Calculated properties

Li3BN2 [I41/amd], neutral B vacancy, 24-atom cell
functional: DFT-PBEsol
net spin moment of the cell: 1 μB
largest spin moment on one atom: 0.314 μB

TiCdCu2S4 [I-42m], neutral cadmium-on-copper antisite (Cd_Cu), 32-site supercell
functional: DFT-PBEsol
remark: doubtful
net spin moment of the cell: 0.481 μB
largest spin moment on one atom: 0.092 μB

beta-Si3N4, substitutional carbon impurity at the nitrogen site (C_N) (site 1 of 2), 12.5% C doping
functional: DFT-PBEsol
remark: doubtful
net spin moment of the cell: 0.111 μB
largest spin moment on one atom: 0.043 μB

Ca6PBiCl6 [P4/mmm], neutral P-on-Cl antisite (site 3 of 3), 28-atom cell
functional: DFT-PBE
remark: doubtful: the moment doesn't fit the electron count, so bands are partly filled on this k-mesh
net spin moment of the cell: 1.511 μB
largest spin moment on one atom: 0.498 μB

VMg2Br6 [P-31m], substitutional manganese impurity at the magnesium site (Mn_Mg), 1 of 6 replaced
functional: DFT (r2SCAN)
net spin moment of the cell: 14 μB
largest spin moment on one atom: 4.488 μB

Cr2SrBaO6 [Fm-3m], substitutional vanadium impurity at the chromium site, 1 of 8 replaced
functional: DFT-PBEsol
net spin moment of the cell: 1.302 μB
largest spin moment on one atom: 1.754 μB

GaInCdSe4 [I-4], substitutional lead impurity at the gallium site (Pb_Ga), 1 of 5 replaced
functional: DFT (LDA)
remark: doubtful: the moment doesn't fit the electron count, so bands are partly filled on this k-mesh
net spin moment of the cell: 0.750 μB
largest spin moment on one atom: 0.154 μB

ordered Hf0.75Zr0.25O2 [Pmm2], neutral lithium interstitial (Li_i), 24-site supercell
functional: DFT (r2SCAN)
remark: doubtful
net spin moment of the cell: 1 μB
largest spin moment on one atom: 0.496 μB

ordered Ge0.75Si0.25O2 [Pmmm], substitutional bismuth impurity at the germanium site (Bi_Ge) (site 1 of 3), 1 of 9 replaced
functional: mBJ
remark: doubtful
net spin moment of the cell: 0.333 μB
largest spin moment on one atom: 0.086 μB

HfTiGe2O8 [I-4m2], Ga substituting for Ge (site 1 of 2), 1 in 4
functional: SCAN
net spin moment of the cell: 1 μB
largest spin moment on one atom: 0.116 μB

ordered Sc0.5In0.5N [P4/nmm], neutral scandium vacancy (V_Sc), 32-site supercell
functional: mBJ
remark: doubtful
net spin moment of the cell: 3 μB
largest spin moment on one atom: 0.392 μB

24R-SiC, substitutional indium impurity at the silicon site (In_Si) (site 6 of 8), 12.5% In doping
functional: DFT-PBE
remark: doubtful
net spin moment of the cell: 0.210 μB
largest spin moment on one atom: 0.180 μB

MnSe [R-3m], Al substituting for Mn, 1 in 14
functional: DFT-PBE
net spin moment of the cell: 4 μB
largest spin moment on one atom: 4.157 μB

4H-ZnS, neutral zinc vacancy (V_Zn) (site 2 of 2), 32-site supercell
functional: DFT (LDA)
remark: doubtful: the moment doesn't fit the electron count, so bands are partly filled on this k-mesh
net spin moment of the cell: 0.631 μB
largest spin moment on one atom: 0.117 μB

Al3La3N2O6 [Cm], neutral aluminum vacancy (V_Al) (3-fold site), 28-site supercell
functional: DFT-PBEsol
net spin moment of the cell: 0.999 μB
largest spin moment on one atom: 0.262 μB

YGe2NbO8 [I-4], substitutional indium impurity at the germanium site (In_Ge) (site 1 of 2), 1 of 4 replaced
functional: DFT (LDA)
net spin moment of the cell: 0.999 μB
largest spin moment on one atom: 0.081 μB

GaP [P3m1], substitutional mercury impurity at the gallium site (Hg_Ga), 1 of 18 replaced
functional: DFT-PBEsol
remark: doubtful
net spin moment of the cell: 0.102 μB
largest spin moment on one atom: 0.007 μB

In2CdO4 [I4_1/amd], substitutional phosphorus impurity at the oxygen site (P_O), 1 of 16 replaced
functional: HSEsol
remark: doubtful
net spin moment of the cell: 1.004 μB
largest spin moment on one atom: 0.323 μB

corundum-type In2O3 [R-3c], Mo substituting for In, 1 in 16
functional: r2SCAN+rVV10
net spin moment of the cell: 2.926 μB
largest spin moment on one atom: 1.646 μB

zinc-blende SiGe [F-43m], Co substituting for Si, 1 in 16
functional: DFT (r2SCAN)
net spin moment of the cell: 1 μB
largest spin moment on one atom: 1.216 μB

NaRbHI [P4mm], substitutional tellurium impurity at the iodine site (Te_I), 12.5% Te doping
functional: DFT (r2SCAN)
net spin moment of the cell: 1 μB
largest spin moment on one atom: 0.383 μB

Cr2F5 [C2/c], substitutional vanadium impurity at the chromium site (6-fold site), 1 of 8 replaced
functional: DFT (r2SCAN)
net spin moment of the cell: 27 μB
largest spin moment on one atom: 3.707 μB

Al6GaAs5Sb2 [Cm], neutral aluminum vacancy (V_Al) (site 6 of 6), 42-site supercell
functional: DFT (r2SCAN)
remark: doubtful: the moment doesn't fit the electron count, so bands are partly filled on this k-mesh
net spin moment of the cell: 1.713 μB
largest spin moment on one atom: 0.251 μB

α-cristobalite SiO2 [P41212], neutral Si vacancy, 24-atom cell
functional: DFT-PBE
net spin moment of the cell: 4 μB
largest spin moment on one atom: 0.937 μB

LuCsAsBr [P-6m2], neutral oxygen interstitial (O_i), 32-site supercell
functional: DFT-PBEsol
net spin moment of the cell: 1.999 μB

ordered Al1.5Ga0.5O3 [R3], neutral aluminum vacancy (V_Al) (site 3 of 3), 40-site supercell
functional: DFT (LDA)
net spin moment of the cell: 3 μB
largest spin moment on one atom: 0.424 μB

cubic perovskite CdRbF3, neutral cadmium vacancy (V_Cd), 40-site supercell
functional: DFT (LDA)
remark: doubtful: the moment doesn't fit the electron count, so bands are partly filled on this k-mesh
net spin moment of the cell: 0.955 μB
largest spin moment on one atom: 0.059 μB

Fe2BaS4 [P6_3], substitutional cobalt impurity at the iron site (Co_Fe), 1 of 8 replaced
functional: DFT-PBE
net spin moment of the cell: 1 μB
largest spin moment on one atom: 2.692 μB

AlAs, substitutional sulfur impurity at the arsenic site (S_As), 1 of 16 replaced
functional: DFT-PBE
remark: doubtful
net spin moment of the cell: 0.165 μB
largest spin moment on one atom: 0.003 μB

Sc3YO6 [R3], neutral yttrium vacancy (V_Y), 40-site supercell
functional: DFT (LDA)
net spin moment of the cell: 3 μB
largest spin moment on one atom: 0.561 μB

delafossite CoPdO2 [R-3m], substitutional nitrogen impurity at the oxygen site (N_O), 25% N doping
functional: DFT-PBE
net spin moment of the cell: 0.535 μB
largest spin moment on one atom: 0.367 μB

Ga-jadeite (GaNaSi2O6), substitutional zinc impurity at the gallium site (Zn_Ga), 1 of 4 replaced
functional: DFT-PBE
remark: doubtful: a missing or small moment may come from starting with too little spin, or none
net spin moment of the cell: 0.000 μB
largest spin moment on one atom: 0.000 μB